{"formula": "Sc2MgO", "sg": "R-3m", "xc": "r²SCAN+rVV10", "elongation of the equilibrium morphology": 1.1, "flatness of the equilibrium crystal shape": 1, "dominant facet family's share of the equilibrium crystal shape (ECS) area [%]": 45, "Wulff-shape surface energy Σγ_hkl A_hkl/ΣA_hkl [J m⁻²]": 1.27, "energy of formation of a 5 nm nanocrystal [eV per atom]": -1.435, "sphericity (Wulff construction)": 0.94}
{"formula": "lanthanum zinc oxide La2Zn2O5", "sg": "Pnma", "xc": "DFT-HSE06", "calculated smallest valence-to-conduction band separation at the same k-point [eV]": 3.54, "calculated electronic band gap E_g with SOC included [eV]": 3.54, "crystallographic density D_x [g/cm^3]": 6.46, "energy above the convex hull of competing phases [meV per atom]": 74}
{"formula": "titanium germanide Ti3Ge", "sg": "I-4", "case": "non-spin-polarized", "xc": "DFT-r2SCAN", "average volume per atom [Å^3/atom]": 16.7}
{"formula": "hafnium tin antimonide Hf2SnSb3", "sg": "Pmn2_1", "xc": "r²SCAN+rVV10", "shear modulus G [GPa]": 63, "Young's modulus of elasticity [GPa]": 156}
{"formula": "niobium vanadium oxide NbVO5", "sg": "Pnma", "xc": "DFT-r2SCAN", "E_form [eV per atom]": -2.72}
{"formula": "strontium gallium tin nitride Sr2GaSnN", "sg": "P2_1/m", "xc": "r²SCAN+rVV10", "average volume per atom [Å^3/atom]": 25.3}
{"formula": "Li2TiN2", "sg": "P-3m1", "xc": "DFT-r2SCAN", "E_form [eV per atom]": -1.23}
{"formula": "Sr2Rh2Sb", "sg": "C2/c", "case": "(110) surface", "xc": "r²SCAN+rVV10", "workfunction [eV]": 2.47}
{"formula": "intermetallic Sc3Al", "sg": "P6_3/mmc", "xc": "DFT-PBEsol", "E_form [eV per atom]": -0.28}
{"formula": "BrSZr", "sg": "Pmmn", "xc": "r²SCAN+rVV10", "E_exfol [meV/Å^2]": 17.3}
{"formula": "CdCu2S2SiTe2", "sg": "C2", "xc": "DFT-r2SCAN", "average volume per atom [Å^3/atom]": 23.2}
{"formula": "L12 Co3Ti", "case": "compare: mixture", "xc": "PBEsol against the same mixture relaxed again", "PBEsol energy relative to the mixture of competing phases [meV per atom]": -84}